Calculated properties

crystal & system & theory & remark & initial-state chemical shift of the O 1s binding energy from its mean in the defect-free film [eV] & O 1s BE shift (initial state only, same atom, defective minus pristine) [eV] \\
\hline
amorphous-phase InGaZnO4 & O atom (bonded to 2 Ga and 1 Zn; 3.26 Å from the defect) at interstitial H (charge +1; as a hydroxyl; nearest metals In at 2.6 Å, In at 2.6 Å, In at 2.8 Å, Ga at 3.3 Å and In at 3.3 Å) & r²SCAN & not checked against measurements; a learned potential made the glass; without the cell's charged background, about 0.2 eV higher per unit of positive charge; with the core hole its sign may differ & 0.48 & 0.05 \\